Simulation summary

Formula & Functional & Remark & Result \\
\hline
Ge/Si0.5625Ge0.4375 heterojunction on Ge(001) & HSE06 + spin-orbit coupling & - & band offset CBM(second layer) − CBM(first layer) -0.395 eV; band offset VBM(first layer) − VBM(second layer) 0.319 eV; calculated bandgap of the first layer 0.716 eV; calculated bandgap of the second layer 0.640 eV \\
Ge0.96875Sn0.03125/Zn0.9375Mg0.0625Se heterojunction on GaAs(110) & HSE06 + spin-orbit coupling & - & band offset VBM(first layer) − VBM(second layer) 1.687 eV; calculated bandgap of the first layer 0.579 eV; calculated bandgap of the second layer 2.373 eV \\
P63/mmc CuAlO2(10-10) deposited on C2/m Al2O3(100) & r2SCAN+rVV10 with HSE06 band edges & - & band offset VBM(film) − VBM(substrate) 1.88 eV; band offset CBM(film) − CBM(substrate) -1.26 eV \\
Ga2AsSb(110)/Ag interface & r2SCAN & - & areal energy density of the interface 0.67 J/m² \\
F-43m GaP(110) deposited on I-42d ZnGeP2(110) & HSE06 & not checked against measurements & band offset VBM(film) − VBM(substrate) -0.10 eV; band offset CBM(film) − CBM(substrate) 0.25 eV \\
film of Pmmn Cu3Sn(021) on Pnma Sb2Se3(100) & r2SCAN+rVV10 & this method failed a lab check: work of separation & ideal work of separation 0.66 J/m² \\
ZnO(0001)/Na interface & r2SCAN & - & areal energy density of the interface -0.54 J/m² \\
amorphous SiO2/largely crystalline HfO2 with an oxide layer of 75% Zr and 25% Sc & r2SCAN & a learned potential made the glass & threshold voltage shift -0.095 V; change in thickness on adding the layer 2.513 Å; formation energy E_f per cation (crystalline oxide reference) 0.353 eV \\
ScIr2 on 3C-SiC(110) & r2SCAN with HSE06 band edges & this method failed its lab check & Schottky barrier height for electrons 0.57 eV; Schottky barrier height for holes 1.65 eV \\
GaAs0.8125Sb0.1875/AlAs heterojunction on GaAs(001) & HSE06 + spin-orbit coupling & - & band offset CBM(second layer) − CBM(first layer) 0.079 eV; band offset VBM(first layer) − VBM(second layer) 0.903 eV; calculated bandgap of the first layer 0.989 eV; calculated bandgap of the second layer 1.971 eV \\
Pnma GeS(001) deposited on Pm-3m BaSnO3(110) & r2SCAN+rVV10 with HSE06 band edges & - & band offset VBM(film) − VBM(substrate) 1.95 eV; band offset CBM(film) − CBM(substrate) 1.06 eV \\
Lu3Si5 on CdZnTe2(001) & r2SCAN & - & areal energy density of the interface -0.15 J/m² \\